DFT results

compound & symmetry & system & theory & remark & result \\
\hline
H-terminated Si(110) (initially one H per surface Si) with 0.8 H atoms per nm² replaced by F & - & recoil ejection of SiF from the surface, single trajectory, recoil energy 10.1 eV, whole SiF group kicked along the outward surface normal, 3 Si–Si bonds to the surface, group's Si atom 1.31 Å below the topmost atom, 1.25 nm² cell, 0 K & r2SCAN molecular dynamics & - & out-of-plane translational kinetic energy of the SiF group at time 93.6 fs 0.99 eV; out-of-plane translational kinetic energy of the SiF group at time 120.6 fs 0.64 eV \\
molybdenum monocarbide (MoC) & P-6m2 & $\mathrm{Na_{i}}$ & optB86b-vdW on r2SCAN geometries & not checked against measurements & E$_{sol}$(Na) vs. bulk Na 10.37 eV \\
solid Ru(C17H29)(CO)2H (C17H29 has SMILES CC(C)c1c[c-](C(C)C)c(C(C)C)c1C(C)C) & - & molecular crystal, space group C2/c, 4 formula units per primitive cell, an ordered model of a disordered crystal & rev-vdW-DF2 & - & ⟨Ru–C⟩ 2.162 Å; shortest non-bonded O...H distance between molecules 2.51 Å; shortest nonbonded H...H distance between molecules 2.23 Å; shortest non-bonded C...H distance between molecules 2.91 Å \\
HfZrO4 & Cmmm & Rh on Hf's site, in the growth that favours it most, with chemical potentials relative to the elements of -0.32 eV for Rh and -8.85 eV for Hf & r2SCAN with HSE06 band edges & the host itself is unstable; the chemical potentials are unsure; not checked against measurements & energy of formation for net charge -4 with the electron chemical potential at the VBM 16.14 eV; energy of defect formation with the Fermi level at the gap centre 0.32 eV \\
a shorted capacitor of monoclinic (P21/c) HfO2 (001) between Ta-ended TaN(111) electrodes & - & 8 cation planes thick, clamped to the polar phase's lattice, twofold axis a along the polar phase's long axis, rock-salt TaN strained to fit the film, abrupt single-domain model & PBEsol on r2SCAN+rVV10 geometries & not checked against measurements & absolute value of the out-of-plane field E$_z$ in the film 0.0 MV/cm \\
entrance-channel complex of the gas-phase PtF$_6$ + Al(CH$_3$)$_2$Cl → PtClF$_5$ + Al(CH$_3$)$_2$F exchange reaction & - & spin triplet & ωB97M-V//ωB97X-D3(BJ) & not checked against measurements; strong spin-orbit coupling is left out & ΔH(298 K) relative to separated reactants -360.2 kJ mol⁻¹ \\
bare (110)-oriented tantalum surface & - & ordered monolayer of the thiol C11H24OS (R-SH → RS* + ½ H2, R = 11-hydroxyundecyl), surface density 5.21 molecules per nm², 2 in each cell & rev-vdW-DF2 & - & number of gauche torsions along the tails, N$_g$ 0 per cell; average number of bonds formed with the substrate 3.5 per molecule; mean S_ads–Ta_surf bond length 2.52 Å \\
amorphous mixed oxide of indium, gallium and zinc in the atomic proportions 2:1:2 & - & Zn atom (with a share of the trapped electrons; neighbours O at 1.94, 1.99 and 2.09 Å; nearest metal Ga at 2.45 Å; 1.84 Å from the defect) at an O vacancy (charge 0; the missing O was bonded to 1 In, 1 Ga and 1 Zn; nearest metals Ga at 1.7 Å, Zn at 1.8 Å, Zn at 2.6 Å, In at 2.9 Å and Ga at 3.7 Å) & LAK on r2SCAN geometries & such values missed their lab check; a learned potential made the glass; the sign means little, as η is near 1 & ⁶⁷Zn C_Q 16.9 MHz; asymmetry parameter η of the electric field gradient tensor 0.90 \\
amorphous SiO2 with 4.1 F per nm² & - & C atom (bonded to 3 H and C; one of 8 alike) of intact adsorbed Hf(NEt2)4, coverage 0.69 per nm² & r2SCAN ΔSCF on r2SCAN+rVV10 geometries & not checked against measurements; one small patch, and a learned potential made the glass; the surface is metastable, as it has a lower form & core-level C 1s binding-energy shift (relative to C bonded to 3 H and C in gaseous Hf(NEt2)4) 0.41 eV; initial-state part of the C 1s shift (relative to C bonded to 3 H and C in gaseous Hf(NEt2)4) 0.97 eV; final-state (screening) part of the C 1s shift (relative to C bonded to 3 H and C in gaseous Hf(NEt2)4) -0.56 eV \\
clean monoclinic HfO$_2$(001) & - & ordered monolayer of the carboxylic acid C12H22O2 (R-COOH → RCOO* + H*, R = undec-10-enyl, H* on a surface anion), surface density 2.53 molecules per nm², 2 in each cell & r2SCAN+rVV10 on rev-vdW-DF2 geometries & not checked against measurements; the surface may rebuild to a lower form; includes a rearrangement of the surface & average reaction energy per adsorbate (uncoated surface and gas as reference, negative = favourable) -3.63 eV \\
wurtzite aluminum nitride & - & $\mathrm{Si_{Al}}$–$\mathrm{Ge_{Al}}$, charge +1, spin 1/2, about Cs symmetry, nucleus: Al with 4 N at 1.88 to 1.90 Å, 3.13 Å from the atom with the most spin, mean of 2 alike & PBEsol on HSE06 geometries & this charge is never the stable one & quadrupole coupling constant C$_Q$(²⁷Al) -2.90 MHz; integrated spin magnetization in the atom's Voronoi volume 0.005 electrons \\
ordered Mg$_{0.5}$Zn$_{0.5}$Se & P-4m2 & $\mathrm{Au_{Zn}}$, atomically ordered alloy & DFT-HSE06 & spin-orbit coupling matters here, and is left out; less sure for a partly filled d or f shell; the host's gap may be too narrow & trap level E$_t$ − E$_v$ (0/+) 0.29 eV; trap depth E$_c$ − E$_t$ (0/+) 2.65 eV; trap level E$_t$ − E$_v$ (−/0) 1.03 eV; trap depth E$_c$ − E$_t$ (−/0) 1.91 eV \\
reaction ScCp2* → Sc(Cp)* + (Cp)* on Sc/Si-terminated ScSi(010) (axes c < a < b) & - & - & RPBE//rev-vdW-DF2 & this method puts whole depositions too far uphill & reaction energy with each species adsorbed separately 0.60 eV \\
C & Fd-3m & Sb on C's site, charge 0, spin 1/2, about C3v symmetry, nucleus: Sb with 7 C at 1.87 to 2.58 Å, part of the defect and with the most spin & PBEsol on HSE06 geometries & the cell is far too small for this state; the isotropic part lacks core polarization; in a test radical the isotropic part was over 25% off the all-electron value & isotropic part of the ¹²¹Sb hyperfine tensor 40.7 MHz; axial component (A∥ − A$_{iso}$)/2 of the antimony-121 hyperfine tensor 46.1 MHz \\
Mo((CH3)3CN)2(N(CH3)2)2 adsorbed on Mo(321) precovered with 5.4 Si per nm² & - & surface cell area 1.67 nm² & r2SCAN+rVV10//rev-vdW-DF2 & the same calculation in rev-vdW-DF2 missed its lab check on clean surfaces & binding energy to the surface (negative if bound) -3.35 eV \\
Zr(CH$_3$O)(CH$_3$) adsorbed on Al-terminated D023-ZrAl$_3$(110) & - & - & optB88-vdW//rev-vdW-DF2 & the same calculation in rev-vdW-DF2 missed its lab check & formation energy relative to Zr(s), CH$_4$(g), H$_2$O(g) and H$_2$(g) -0.70 eV \\